r2SCAN+rVV10 run on Al3SbSeS2 in #8 finished: average Sb-site bond length (4 nearest neighbors) = 2.800 Å
DFT-HSE06 run on ordered Ga0.4Al0.6Sb in #8 finished: average Sb-site bond length (4 nearest neighbors) = 2.667 Å
DFT-r2SCAN run on In2Ga2Al2SbN5 in #5 finished: average Sb-site bond length (4 nearest neighbors) = 2.515 Å